Calculations on a pair made of a substitutional Hf impurity at the Al site and a substitutional Sc impurity at the Al site in wurtzite aluminum nitride (charge 0, spin 1/2, about C1 symmetry, nucleus: Al with 4 N at 1.88 to 1.89 Å, 5.4 Å from the atom with the most spin) with HSE06 (remark: the isotropic part lacks core polarization) yield an isotropic ²⁷Al hyperfine coupling a of 19.3 MHz and an axial ²⁷Al hyperfine coupling b (A∥ = a + 2b) of 0.85 MHz.